First-principles data

Q: What does r²SCAN give for α-silicon nitride (ε_biax = +1.5% in the (11-20) plane)?
A: The energy relative to the unstrained cell is 7.146 meV/atom and the mean in-plane stress, positive in tension is 7.227 GPa.

Q: What does PET-MAD-S 1.6 (machine-learned potential) give for Cs2 I5 Li3 in C2/m?
A: The shear modulus (Hill average) is 6.30 GPa, the Young's modulus (Hill average) is 16.14 GPa, the Poisson's ratio (Hill average) is 0.280, the longitudinal speed of sound in a polycrystal is 2.291 km/s, the transverse speed of sound in a polycrystal is 1.266 km/s and the elastic Debye temperature is 123.9 K.

Q: What does LAK give for Cd2 Pb1 S1 Se2 in P-3m1 (lattice fixed to that of PbSn2SSe2)?
A: The theoretical smallest direct gap is 1.493 eV.

Q: What does PBEsol on HSE06 bands with spin–orbit coupling give for Be1 Cd1 O2 in I-42d (under uniaxial strain of +2% in the [100] direction)?
A: The electron mobility at 300 K (mean over directions) is 113.0 cm²/(V s), the electron mobility at 300 K (along the stress) is 125.2 cm²/(V s) and the electron mobility at 300 K (across the stress, on average) is 106.8 cm²/(V s).

Task: estimate the SCAN result for O6 Pd1 Pt2 Sr1 in Cmmm (ε_biax = +3% in the (100) plane).
Answer: density of states within about 0.2 eV of the Fermi level 0.141 states/eV per atom

Q: What does PET-OMAD-S (machine-learned potential) give for BaLaCd2Zn2 in P-3m1 (remark: without LO-TO splitting)?
A: The highest zone-center phonon frequency is 139 cm⁻¹.

Task: estimate the rVV10 result for Br6 Cu1 Hf1 Li1 in R3 (under +2.25% shear between [1-100] and [0001]).
Answer: energy relative to the unstrained cell 0.240 meV/atom and shear stress 0.126 GPa

Task: estimate the GGA-PBEsol result for Ru1 Sr1 Zn1 in P-6m2 (remark: doubtful).
Answer: Drude plasma energy (mean over directions) 3.959 eV and Drude plasma energy (in the basal plane) 3.922 eV

Q: What does HSE12s give for Hf1 Se2 Sn1 Te2 in P-3m1 (-3.6% [0001] uniaxial strain, lateral dimensions fixed)?
A: The density of states within about 0.2 eV of the Fermi level is 0.116 states/eV per atom.

Task: estimate the DFT-LDA result for zinc-blende gallium(III) nitride in F-43m (+3% [111] uniaxial strain, lateral dimensions fixed).
Answer: theoretical band gap 1.77 eV
In experiments on unstrained GaN (cubic, F-43m), the band gap is 3.3 eV.

Q: What does DSH give for Ir1 Rb1 Se2 in P-3m1?
A: The theoretical smallest direct gap is 2.484 eV.

Task: estimate the PET-OMat-S (machine-learned potential) result for Cs1 K1 Li4 Rb2 Te4 in I4mm (ε_biax = -0.75% in the (001) plane).
Answer: energy relative to the unstrained cell 0.379 meV/atom and mean in-plane stress, positive in tension -0.245 GPa